* a-SiO₂ with an OH site density of 4.1 sites/nm², H2O adsorbed on a full inhibitor layer of trimethoxy(propyl)silane (bound by Si(nPr)(OMe)3 + H* → SiC5H13O2* + CH4O; 2.8 per nm²), 1.45 nm² cell: transition-state theory on r2SCAN+rVV10 (remark: this method missed its lab check on layers' densities and losses; one patch of a glass that a learned potential made; the slab has a lower form) Ea(molecular desorption, 250 °C) in the Arrhenius rate law 0.34 eV, log10 of the prefactor of molecular desorption in s⁻¹ at 250 °C 15.9, log10 of the molecular desorption rate constant in s⁻¹ at 150 °C 11.8, log10 of the molecular desorption rate constant in s⁻¹ at 250 °C 12.6, log10 of the molecular desorption rate constant in s⁻¹ at 350 °C 13.1
* pristine Mo(110), MoO2Cl2 adsorbed on a full inhibitor layer of pivalic acid (bound by tBuCOOH → C5H9O* + O* + ½ H2; 2.6 per nm²), less one molecule per cell,, 1.54 nm² cell: transition-state theory on optB88-vdW//r2SCAN+rVV10 (remark: not checked against measurements; with estimated vibrations) Ea(molecular desorption, 400 °C) in the Arrhenius rate law 3.71 eV, log10 of the molecular desorption rate constant in s⁻¹ at 250 °C -17.6, log10 of the molecular desorption rate constant in s⁻¹ at 400 °C -9.6, log10 of the molecular desorption rate constant in s⁻¹ at 550 °C -4.6
* non-crystalline Si₃N₄ with 4.3 surface NH₂ and 4.3 surface NH per square nanometer, tricarbonyl(trimethylenemethane)ruthenium adsorbed on a full inhibitor layer of CF3COOH (bound by CF3COOH + NH2* → C2O2F3* + NH3; 3.4 per nm²), 1.16 nm² cell: transition-state theory on ωB97M-V//r2SCAN+rVV10 (remark: not checked against measurements; one patch of a glass that a learned potential made; the slab has a lower form; with estimated vibrations) Ea(molecular desorption, 250 °C) in the Arrhenius rate law 0.48 eV, log10 of the molecular desorption rate constant in s⁻¹ at 150 °C 11.8, log10 of the molecular desorption rate constant in s⁻¹ at 250 °C 12.9
* bare Ru(0001), tricarbonyl(trimethylenemethane)ruthenium adsorbed on a full inhibitor layer of thiophene (bound by thiophene → C4H4S*; 2.5 per nm²), less one molecule per cell,, 1.57 nm² cell: transition-state theory on optB88-vdW//r2SCAN+rVV10 (remark: not checked against measurements; it binds more strongly between the inhibitors; with estimated vibrations) Ea(molecular desorption, 250 °C) in the Arrhenius rate law 0.74 eV, log10 of the molecular desorption rate constant in s⁻¹ at 150 °C 8.7, log10 of the molecular desorption rate constant in s⁻¹ at 250 °C 10.4, log10 of the molecular desorption rate constant in s⁻¹ at 350 °C 11.6
* pristine W(110), tetrakis(dimethylamido)hafnium adsorbed on a full inhibitor layer of (dimethylamino)trimethylsilane (bound by SiMe3(NMe2) → SiC5H14N* + ½ H2; 2.0 per nm²), less one molecule per cell,, 1.48 nm² cell: transition-state theory on optB88-vdW//r2SCAN+rVV10 (remark: not checked against measurements; with estimated vibrations) Ea(molecular desorption, 250 °C) in the Arrhenius rate law 1.93 eV, log10 of the molecular desorption rate constant in s⁻¹ at 150 °C 0.6, log10 of the molecular desorption rate constant in s⁻¹ at 250 °C 5.1, log10 of the molecular desorption rate constant in s⁻¹ at 350 °C 8.0